First-principles data

Compound; System; Functional; Remark; ¹⁷O isotropic hfcc [MHz]; ¹⁷O hyperfine principal value (smallest in magnitude) [MHz]; Principal ¹⁷O hyperfine coupling constant of intermediate magnitude [MHz]; ¹⁷O hyperfine principal value (largest in magnitude) [MHz]
amorphous-phase InGaZnO4; "O atom (neighbours Zn at 2.04 Å (which has 4 O), In at 2.11 Å (4 O), In at 2.16 Å (5 O), In at 2.22 Å (6 O); 3.15 Å from the defect) at an O vacancy (charge +1; the missing O was bonded to 1 In and 2 Ga; nearest metals Ga at 2.2 Å, In at 2.3 Å, Ga at 2.9 Å, In at 2.9 Å and Zn at 3.6 Å)"; LAK on r2SCAN geometries; "not checked against measurements; a learned potential made the glass; this form is never the stable one in HSE06"; -44.2; -33.9; -34.2; -64.4
amorphous-phase Ga2O3; "O atom (neighbours Ga at 1.87 Å (which has 4 O), Ga at 1.98 Å (5 O), Ga at 2.10 Å (6 O); 3.21 Å from the defect) at an O vacancy (charge +1; the missing O was bonded to 3 Ga; nearest metals Ga at 1.9 Å, Ga at 2.4 Å, Ga at 3.0 Å, Ga at 3.2 Å and Ga at 3.7 Å)"; HSE06 on r2SCAN geometries; "not checked against measurements; a learned potential made the glass; this form is never the stable one in HSE06"; -52.6; -44.6; -44.7; -68.5